With PET-MAD-S 1.6 (machine-learned potential), we obtain for Na2AgTl3S6 (sodium silver thallium sulfide) [C2/m] (remark: doubtful: the cell and its end members may not have kept one structure) a mixing enthalpy with respect to R-3m AgTlS2 and R-3m NaTlS2 of 6.791 meV atom⁻¹.